First-principles data

hexagonal InBN2 in No. 187
functional: rev-vdW-DF2
lowest optical phonon at the zone centre (negative if imaginary): -515.3 cm⁻¹

hexagonal BAs in No. 194
functional: vdW-DF
lowest optical phonon at the zone centre (negative if imaginary): -37.77 cm⁻¹

trigonal SnPtS4 in No. 156
functional: PET-OMat-S+D3(BJ) (machine-learned potential)
lowest optical phonon at the zone centre (negative if imaginary): 32.59 cm⁻¹

Pb3ZrTi2O9 in P4/mmm
functional: DFT (PBEsol)
lowest optical phonon at the zone centre (negative if imaginary): -204.4 cm⁻¹

monoclinic PtNi7Si8 in No. 8
functional: MACE-MPA-0 (machine-learned potential)
lowest optical phonon at the zone centre (negative if imaginary): 76.48 cm⁻¹

tetragonal Fe2CoPd5 in No. 123
functional: EAM (force field)
lowest optical phonon at the zone centre (negative if imaginary): 82.17 cm⁻¹

AsI3 in P63, on the lattice of PI3
functional: r2SCAN+D3(BJ)
lowest optical phonon at the zone centre (negative if imaginary): 31.33 cm⁻¹

tetragonal PbZnTe2 in No. 115
functional: DFT (PBEsol)
lowest optical phonon at the zone centre (negative if imaginary): 33.03 cm⁻¹